Task: estimate the DFT-PBEsol result for substitutional Co on the B site in c-BN (charge state 0, 2 unpaired spins) (remark: rough, as its electronic state depends on the k-points).
Answer: d(Co–N) for the 4 closest N atoms 1.77 Å